| Formula | Space group | Case | experiment | Theory | Remark | Result |
|---|---|---|---|---|---|---|
| tetragonal MgSc5Ni4 | P4/mmm | - | - | BEEF-vdW | - | density of electronic states g(E) within roughly 0.2 eV on either side of the Fermi level 0.758 states/eV per atom |
| trigonal Pt2Si | P31m | Mg incorporated on the Si sublattice (site 1 of 2), substituted fraction x = 1/9 | - | GGA-PBEsol | - | substitutional energy 1.24 eV |
| (100) tetragonal YGeS surface | I4/mmm | film 3.7 angstroms in thickness | - | GGA-PBEsol | - | density of electronic states g(E) within roughly 0.2 eV on either side of the Fermi level 0.730 states/eV per atom |
| monoclinic K4AuCuAs2 | C2/m | neutral native Cu interstitial, 32-atom host supercell, chemical potentials taken from the elemental phases | - | PET-OMAD-S (machine-learned potential) | - | defect formation energy 1.84 eV |
| hexagonal Hf3Rh3Ni2B | P-62m | neutral Ni on the Hf site, 27-atom host supercell, chemical potentials taken from the elemental phases | - | HSE | doubtful: it includes the strain energy of another functional's geometry | defect formation energy 2.84 eV |
| LaRuSn | - | (001) surface slab, thickness t ≈ 10 Å (ordered-cell indices) | - | SG4 | - | work function Φ 2.73 eV |
| hexagonal LaAuSi | P6_3/mmc | - | - | PET-OMAD-S (machine-learned potential) | - | bulk modulus B_0 87 GPa |
| (101) tetragonal Nb5Ga3 surface | I4/mcm | film 6.8 angstroms in thickness | - | GGA-PBEsol | - | work function Φ 3.96 eV |
| monoclinic ordered Ga0.75Al0.25P0.5As0.5 | Pm | - | - | HISS | - | calculated largest spacing between adjacent energy levels near the Fermi level 2.369 eV; calculated HOMO-LUMO energy gap ΔE_HL 2.369 eV |
| (110) tetragonal Sc4AsSe4 surface | I4/m | film 12.0 angstroms in thickness | - | HSE | - | density of electronic states g(E) within roughly 0.2 eV on either side of the Fermi level 0.232 states/eV per atom |
| tetragonal LaFeIn5 | P4/mmm | Pb incorporated on the In sublattice (12-fold site), substituted fraction x = 1/20 | - | r2SCAN+rVV10 | not the ground state | density of electronic states g(E) within roughly 0.4 eV on either side of the Fermi level 0.534 states/eV per atom; spin polarization ratio near the Fermi energy -18.91 %; total magnetic moment per cell 8.394 μ_B; largest on-site spin moment 2.507 μ_B |
| trigonal Ti3TaGa2N2 | P3m1 | Sn incorporated on the Ti sublattice (site 2 of 3), substituted fraction x = 1/12 | - | r2SCAN+rVV10 | - | substitutional energy 4.58 eV |
| SrAu10Zn2 | P-1 | - | - | r²SCAN | - | lattice constant a 5.504 Å; b lattice parameter 6.952 Å; unit-cell edge length c 7.457 Å |
| monoclinic WMo2S3Te3 | Cm | - | - | HSE06+D3(BJ) | - | calculated minimum vertical band gap 1.314 eV; direction-averaged hole mass m_h (harmonic mean) 0.825 m₀ |
| orthorhombic Mg3ZrAu2 | Pmc2_1 | - | - | HSE | - | density of electronic states g(E) within roughly 0.4 eV on either side of the Fermi level 0.417 states/eV per atom |
| (101) tetragonal Cs2SeF4Cl2 surface | I4/m | film 5.8 angstroms in thickness | - | DFT-LDA | doubtful: it includes the strain energy of another functional's geometry | γ_surf 0.12 J/m^2 |
| triclinic ordered In0.25Al0.75As0.25Sb0.75 | P1 | neutral Al vacancy defect (site 3 of 3), 32 atoms per supercell | - | HSE | - | calculated largest spacing between adjacent energy levels near the Fermi level 0.881 eV; calculated HOMO-LUMO energy gap ΔE_HL 0.000 eV |
| Zn4SSe3 | Cm | (010) surface, 5.9 Å film | - | SevenNet-0 (machine-learned potential) | - | γ_surf 0.37 J/m^2 |
| tetragonal NbW2Mo5 | I4/mmm | neutral Nb on the W site, 32 atoms per supercell | - | AM05 | - | density of electronic states g(E) within roughly 0.4 eV on either side of the Fermi level 0.494 states/eV per atom |
| (10-10) trigonal ScAgTe2 surface | P-3m1 | film 10.8 angstroms in thickness | - | HSE | - | average nearest-neighbor distance ⟨d_NN⟩ 2.903 Å; vertical distance between the film's topmost and bottommost nuclei 9.745 Å; shortest interatomic distance 2.826 Å |
| (10-11) rhombohedral Cu3Al2 surface | R-3m | film 7.0 angstroms in thickness | - | EAM (force field) | - | γ_surf 1.30 J/m^2 |
| (100) tetragonal Sc2Ti2Sn2O surface | I4/mmm | film 4.1 angstroms in thickness | - | GGA-PBEsol | - | γ_surf 1.48 J/m^2 |
| cubic BaMoO3 | - | Te incorporated on the Mo sublattice, substituted fraction x = 1/8 | - | r²SCAN | doubtful: the cell's symmetry or starting geometry may have kept it from a lower structure | substitutional energy 5.44 eV |
| monoclinic AgCuAlGaSe2Te2 | C2 | - | - | r²SCAN | - | atomic volume 26.0 Å^3/atom |
| Sr2AlNbO6 | Fm-3m | In substituting for Sr, 1 in 8 | - | r2SCAN+D3(BJ) | - | substitutional energy 6.20 eV |
| Hf5In | P-62m | - | - | HSE | - | density of electronic states g(E) within roughly 0.4 eV on either side of the Fermi level 0.527 states/eV per atom |
| monoclinic ordered HfS1.5Se0.5 | P2_1/m | neutral S vacancy defect (site 2 of 3), 24 atoms per supercell | - | GGA-PBEsol | doubtful: the moment doesn't fit the electron count, so bands are partly filled on this k-mesh | total magnetic moment per cell 1.124 μ_B; largest on-site spin moment 0.156 μ_B |
| (001) orthorhombic Y2Ge3 surface | Immm | film 8.3 angstroms in thickness | - | BEEF-vdW | - | density of electronic states g(E) within roughly 0.2 eV on either side of the Fermi level 0.666 states/eV per atom |
| monoclinic CaIn2TeS3 | C2 | - | - | GGA-PBEsol | doubtful: the cell and its end members may not have kept one structure | energy relative to the composition-weighted average of CaIn2Te4 and CaIn2S4 in their I422 forms 29.29 meV atom⁻¹ |
| (001) monoclinic BeTlBr3 surface | C2/m | film 10.8 angstroms in thickness | - | HISS+SOC | doubtful: it includes the strain energy of another functional's geometry | γ_surf 0.02 J/m^2 |
| cubic ordered CuI0.25Cl0.75 | P-43m | - | - | SevenNet-0 (machine-learned potential) | - | bulk modulus B_0 54 GPa |
| (11-20) trigonal SrTa2O6 surface | P-31m | film 5.3 angstroms in thickness | bulk SrTa2O6 (phase not stated): band gap = 4.4 eV (powder) | HISS | - | calculated electronic band gap 6.71 eV |